Computed values

r2SCAN-D4//ωB97X-D3(BJ) run on gaseous BH3, name: borane (remark: this method's mean absolute error is over its lab check's limit) finished: vertical ionisation energy (VIE) = 12.94 eV
ωB97M-V/SMD//B3LYP-D4 run on third TS of the aqueous Si(OSiH3)(OH)F-OSiH3 + H3PO4 reaction (Si-O bond-breaking pathway, cluster model of SiO2), 3 further explicit waters, etchant at 1 mol/L, associative path; at this point: Si-O breaks finished: Wiberg bond order (WBO) of the silicon–oxygen bond to the leaving group = 0.20, intrinsic atomic orbital (IAO) charge on the Si center = 1.96 e, IAO partial charge of the leaving oxygen atom = -0.88 e
r2SCAN+rVV10 run on Si(111) capped by a monolayer of H, one on each topmost Si, etch step (*Si)3SiH + HBr(g) → (*Si)3SiBr + H2(g) (HBr replacing H), 1.15 nm² cell finished: change in zero-point energy from the adsorbed state to the transition state = -0.02 eV, zero-point vibrational energy correction to the TS energy, with separated reactants as the zero of energy = 0.00 eV, ΔZPE_ads (before reaction) = 0.02 eV, ZPE(separated products) − ZPE(separated reactants) = -0.07 eV
r2SCAN with HSE06 band edges + a polaron self-interaction correction run on disilicon dinitride oxide (Si2ON2) (Cmc2_1, No. 36), calcium replacing silicon (Ca_{Si}), in the growth that favours it most, with chemical potentials relative to the elements of -3.19 eV for Ca and -1.6 eV for Si (remark: not converged with the cell's size; not checked against measurements) finished: defect formation energy at the valence band maximum (q = -1) = 8.97 eV
PBEsol on rescaled r2SCAN geometries run on iridium (Ir) (Fm-3m, No. 225), unsupported nanowire of diameter 0.97 nm with its axis along [110], made, 14 atoms per repeat, 300 K, current along the wire (remark: not checked against measurements; functionals differ widely on its moments) finished: ballistic-limit conductance (chemical potential shift Δμ = -0.2 eV) = 15.9 G₀, ballistic-limit conductance (chemical potential shift Δμ = -0.1 eV) = 17.6 G₀, ballistic-limit conductance (chemical potential shift Δμ = +0.1 eV) = 18.5 G₀, ballistic-limit conductance (chemical potential shift Δμ = +0.2 eV) = 15.2 G₀
r2SCAN+rVV10 on r2SCAN geometries run on aluminum (Al) (Fm-3m, No. 225), cleavage along a (111) plane doped with Ag at Al sites, 3.63 Ag per nm² or 1 per 4 primitive cells of the plane, neutral cell, cut between atomic planes 2.30 Å apart (remark: not checked against measurements) finished: relaxed W_sep (total for the two surfaces) = 2.05 J/m^2
GGA-PBEsol run on cobalt (Co) (P6_3/mmc, No. 194), cleavage along a (0001) plane doped with Ag at Co sites, 4.78 Ag per nm² or 1 per 4 primitive cells of the plane, neutral cell, cut between atomic planes 1.98 Å apart (remark: not checked against measurements) finished: relaxed W_sep (total for the two surfaces) = 4.04 J/m^2
LAK on r2SCAN geometries run on amorphous oxide with a metal composition of In:Ga:Zn = 1:1:2, Zn atom (bonded to 4 O and 1 H; to 4 O without the defect; 1.93 Å from the defect) at interstitial H (charge -1; as H on metal; nearest metals Ga at 1.6 Å, Zn at 1.9 Å, Zn at 2.3 Å, In at 3.0 Å and Zn at 3.2 Å) (remark: such values missed their lab check; a learned potential made the glass; usually not the lowest form at this charge; includes a lasting rearrangement of the glass) finished: C_Q(⁶⁷Zn) = -7.5 MHz
HSE06 on r2SCAN geometries run on single Mo interstitial in amorphous SiO2 containing one OH group for every six Si atoms, charge 0, mean over cells' lowest sites (remark: not checked against measurements; the glass is a bond-switching model) finished: solution energy relative to a free Mo atom = -2.45 eV
DD-r2SCAN run on zinc-blende SiGe (F-43m, No. 216), rhodium replacing silicon (Rh_{Si}), an ordered alloy, in its lowest form at each charge (remark: the same atoms are lower as another defect; not checked against measurements) finished: algebraically smallest eigenvalue of P_ij, the elastic dipole tensor, in the 0 charge state (positive if the crystal expands) = -3.8 eV, median of the three elastic dipole tensor eigenvalues for the defect with charge 0 (positive when the crystal tends to expand) = -2.9 eV, highest principal component of the elastic dipole tensor, P_max (charge state 0, positive for expansion of the host) = 5.0 eV
r2SCAN+rVV10//rev-vdW-DF2 run on TiSi(210) surface reaction SiClI3* → SiI3* + Cl* (Si-terminated slab, cell edges b < c < a) (remark: the same calculation in rev-vdW-DF2 missed its lab check; an earlier saddle may be higher; it probably has a faster way to split; no saddle was found on the path) finished: apparent barrier along the proposed path, referenced to the gas-phase reactant = -1.96 eV
r2SCAN+rVV10 run on hydrogenated amorphous SiCN with 21 atomic percent hydrogen (simulated as Si46N32C26H28), reaction Si-N + NH3 → Si-NH2 + H-N of one molecule with one Si-N bond, at one 1.73 Å bond picked as typical, with the attacked Si bonded to 1 H, 2 N and 1 C, and the leaving N to 3 Si at angles of 123° and 126° to the bond (remark: the glass is a bond-switching model; this glass's gap and easiest reactions may be those of defects; the attacked bond doesn't fully break) finished: zero-point energy (ZPE) contribution to the transition state energy, referenced to the isolated molecule and the empty glass = 0.03 eV
r2SCAN on r2SCAN+rVV10 geometries run on am-Al2O3 with a surface OH concentration of 7.2 per nm², surface O atom (bonded to H and 2 Al, and to Mg of the adsorbate; donating an H bond to O; 1.3 Å below the adsorbate-free surface's top heavy atom) beside intact adsorbed MgCp2, coverage 0.90 per nm² (remark: one small patch, and a learned potential made the glass; the surface is metastable, as it has a lower form; partly dissociated, with a bond stretched by over 18%; a bond of the surface opens) finished: ground-state Bader charge of O = -1.56 e, Bader charge on O in the core-hole state, including the charge of the hole = -0.95 e
binary-encounter-Bethe (BEB) theory on Hartree-Fock orbitals with an ωB97M-V threshold run on gaseous ClO2F, name: fluorodioxochlorine (remark: not checked against measurements) finished: electron-impact TICS at 15 eV = 0.0958 Å², electron-impact TICS at 20 eV = 0.732 Å², electron-impact TICS at 30 eV = 2.42 Å², electron-impact TICS at 50 eV = 4.42 Å², electron-impact TICS at 70 eV = 5.29 Å², electron-impact TICS at 100 eV = 5.67 Å²
B2GP-PLYP-D3(BJ)//ωB97X-D3(BJ) run on gas-phase dissociative electron attachment e⁻ + Ge(vinyl)4 → Ge(vinyl)3⁻ + C2H3 (remark: not checked against measurements) finished: thermochemical threshold at 0 K = 2.08 eV
a collision-limit estimate on ωB97M-V//PBE0-D3(BJ) with Lindemann falloff run on gas-phase reaction P(CH3)3 → P(CH3)2 + CH3 (remark: not checked against measurements) finished: log10 of the upper limit to the rate constant in s⁻¹ at 300 °C in 100 Pa of N2 = -9.5
scalar-relativistic r2SCAN run on isolated neutral Sr–Cd atom pair, lowest electronic state found, positive if the Cd end is positive finished: dipole moment at R = 0.3 Å = 1.31 D, dipole moment at R = 0.35 Å = -3.12 D, dipole moment at R = 0.4 Å = 1.70 D, dipole moment at R = 0.45 Å = -3.01 D, dipole moment at R = 0.5 Å = -1.62 D, dipole moment at R = 0.6 Å = -3.88 D
transition-state theory on optB88-vdW//r2SCAN+rVV10 run on amorphous SiO2 film surface with an areal OH density of 4.1/nm², tetrakis(ethylmethylamido)hafnium adsorbed on a full inhibitor layer of bis(dimethylamino)dimethylsilane (bound by SiMe2(NMe2)2 + H* → SiC4H12N* + C2H7N; 2.1 per nm²), 1.45 nm² cell (remark: not checked against measurements; one patch of a glass that a learned potential made; the slab has a lower form; with estimated vibrations) finished: decadic logarithm of the molecular desorption rate constant in s⁻¹ at 150 °C = 8.3, decadic logarithm of the molecular desorption rate constant in s⁻¹ at 250 °C = 10.7, decadic logarithm of the molecular desorption rate constant in s⁻¹ at 350 °C = 12.2
optB88-vdW//r2SCAN+rVV10 run on AlN(0001) with 3/4 ML NH2 and 1/4 ML NH3 on the top-layer Al atoms, (1-ethyl-1,4-cyclohexadiene)(ethylbenzene)ruthenium adsorbed, 1.00 nm² cell (remark: not checked against measurements; crowded by its periodic images; the polar slab has an unscreened field) finished: molecular ΔE_ads (negative for binding) = -1.17 eV
HSE run on rutile tin dioxide (P4_2/mnm, No. 136), carbon replacing tin (C_{Sn}) finished: zero-phonon line for electron capture in charge state +1 = 1.70 eV, relaxation energy E_rel (electron capture, initial charge +1) = 1.19 eV, ⟨ħω⟩ (e⁻ capture, initial q = +1) = 62 meV, Huang–Rhys factor (lower bound) for electron capture in the +1 charge state = 19.2, classical barrier height E_b for radiationless electron capture at defect charge +1 = 0.05 eV
HSE run on wurtzite-type AlN with scandium substituted on 33.3% of the cation sites, stress-free, one quasi-random Al32Sc16N48 cell (remark: the same calculation in r2SCAN+rVV10 missed its lab check) finished: ε∞ (E ⊥ c) = 4.73, high-frequency relative permittivity ε_∞ along c = 4.96
DD-RSH-CAM run on cubic scandium oxide (Ia-3, No. 206), zinc in an interstitial position (Zn_{i}) (remark: a lower state may be missing; a charge may not be stable; the host's gap may be too wide; this method missed its lab check) finished: (-1/0) CTL above the VBM = 6.32 eV, (-1/0) CTL below the CBM = 0.96 eV, (-2/-1) CTL above the VBM = 6.37 eV, (-2/-1) CTL below the CBM = 0.90 eV
rev-vdW-DF2 run on CH3NC(CH3)NCH on Ru(10-15) finished: smallest bond length between C of the adsorbate and Ru of the surface = 2.09 Å, smallest bond length between N of the adsorbate and Ru of the surface = 2.08 Å, d_max(C-N) within the adsorbate = 1.47 Å, adsorbate C–C bond length = 1.50 Å
transition-state theory with Eckart tunneling on PW6B95-D3(BJ)//ωB97X-D3(BJ) run on gas-phase reaction Hf(CH3O)(MeCp)2(CH3) + cyclo[NHSiH2NHSiH2] → Hf(cyclo[NSiH2NHSiH2])(MeCp)2(CH3) + CH3OH, second reactant: a molecular model of a silazane ring of two Si; surface modeled: silicon nitride (remark: not checked against measurements; a structure keeps a stray imaginary mode; part of the path wasn't followed, so the barrier may be higher) finished: log10(k_∞/cm³ molecule⁻¹ s⁻¹) at 100 °C = -22.9, log10(k_∞/cm³ molecule⁻¹ s⁻¹) at 200 °C = -21.7, log10(k_∞/cm³ molecule⁻¹ s⁻¹) at 300 °C = -20.8, log10(k_∞/cm³ molecule⁻¹ s⁻¹) at 400 °C = -20.1
ωB97X-D3(BJ) run on an intermediate of the gas-phase ligand exchange MoO2I2 + Al(CH3)2Cl → MoO2ClI + Al(CH3)2I, singlet, with both the old and the new bonds finished: Al-I bond distance (bond that forms during the reaction) = 2.67 Å, MBO(Al–I) for the bond formed during the reaction = 0.50
r2SCAN+rVV10 run on clean Mo(110) surface, Cl atom (in Cl4Ta; bonded to Ta, and to 2 Mo of the surface; one of 2 alike) of the adsorbed product of the step TaCl5 → TaCl4* + Cl*, coverage 0.89 per nm² (remark: the product may have lower forms) finished: d(Cl–Ta) = 2.54 Å, minimum adsorbate–substrate bond length d(Cl–Mo) = 2.58 Å, largest Cl(adsorbate)–Mo(surface) bond distance = 2.81 Å, Δz above the uppermost heavy atom of the adsorbate-free surface = 2.4 Å
HSE run on ZB indium phosphide, phosphorus self-interstitial (P_{i}), charge 0, spin 1/2, about Cs symmetry, nucleus: P with 1 P at 2.13 Å and 3 In at 2.45 to 2.94 Å, part of the defect and with the most spin finished: integrated spin magnetization in the atom's Voronoi volume = 0.559 electrons, s-orbital spin population in the atom's PAW sphere = 0.007 electrons, PAW-sphere p spin population of the atom = 0.287 electrons, d-projected spin magnetization within the atom's PAW sphere = 0.002 electrons
GGA-PBEsol run on H solute atom at a CSL interface of Mo(110) and Ru(0001), one solute atom per 1.05 nm², matched at 15:16 surface cells, rotated by 24.7°, Ru strained by 3% and 0.9% (remark: not checked against measurements; an idealized interface, with no sites tried inside the Ru) finished: ΔE_seg for the lowest-energy segregation site, bulk Mo interstitial reference (negative = attractive) = -0.55 eV
HISS run on interstitial H near the interface of orthorhombic Hf0.5Zr0.5O2(100) on amorphous SiO2, 4.1 Å into the orthorhombic Hf0.5Zr0.5O2 from interface 2, bonded to 1 O at charge +1, bonded to 1 Hf + 2 Zr at charge -1 (remark: one site in one model; the H stays a proton, with its electrons on the stack's own atoms; its depth differs with its charge; the same calculation in HSE06 missed its lab check) finished: effective Hubbard correlation energy U of the defect at charge 0 = -3.52 eV
r2SCAN ΔSCF run on amorphous InGaZnO4 (cooled at 3 K/ps), Zn atom (with a share of the trapped electrons; neighbours O at 1.98, 1.99 and 2.05 Å; nearest metal Ga at 2.51 Å; 1.45 Å from the defect) at an O vacancy (charge 0; the missing O was bonded to 2 Ga and 1 Zn; nearest metals Ga at 1.4 Å, Zn at 1.4 Å, Ga at 2.1 Å, Zn at 3.5 Å and Zn at 3.6 Å) (remark: not checked against measurements; a learned potential made the glass) finished: Zn 2p BE shift vs. mean Zn BE of the defect-free film = -0.43 eV
GGA-PBEsol run on ZnO in the NaCl (B1) structure containing 4.17% lithium and 4.17% gallium on the metal sites, stress-free, one quasi-random Zn44Li2Ga2O48 cell (remark: the same calculation in r2SCAN+rVV10 missed its lab check) finished: relative energy (wurtzite phase = 0) = 200.0 meV per formula unit
GGA-PBEsol run on tetragonal (P42/nmc) HfO2 with Y on 6.25% of the cation sites and compensating vacancies on 1.56% of the O sites, clamped to the polar phase's (001) plane at -1% biaxial strain, in its own lowest orientation, one quasi-random Hf30Y2O63 cell (remark: not checked against measurements) finished: calculated energy gap (counting any defect levels) = 4.36 eV